Simulation summary

orthorhombic TiW intermetallic [Cmmm, No. 65] by r2SCAN meta-GGA => r2SCAN work of adhesion to Cu(001) 3.20 J/m2, adhesion-to-cohesion ratio for contact with copper (001) at the r²SCAN level 0.917
cubic zirconium niobium carbide Zr3NbC4 [Pm-3m, No. 221] by r2SCAN meta-GGA => r2SCAN work of adhesion to Cu(001) 1.83 J/m2, adhesion-to-cohesion ratio for contact with copper (001) at the r²SCAN level 0.52
cubic titanium indium antimonide Ti6InSb [Pm-3, No. 200], partner: Cu(001), face: (1 1 0) by r2SCAN meta-GGA => r2SCAN work of adhesion to Cu(001) 3.27 J/m2, adhesion-to-cohesion ratio for contact with copper (001) at the r²SCAN level 0.94
Ti3NbC4 [Pm-3m] by r2SCAN meta-GGA => r2SCAN work of adhesion to Cu(001) 1.93 J/m2